crystal & space group & method & result \\
\hline
defect chalcopyrite Ga2ZnS4 & - & r2SCAN+D4 & net magnetic moment μ 0.00 Bohr magnetons per atom \\
CsTeO3 & R3m & r2SCAN+rVV10 & ρ 5.93 g/cc; E_hull (compound itself excluded from the hull) 189 meV per atom; cohesive energy per atom 3.66 eV/atom \\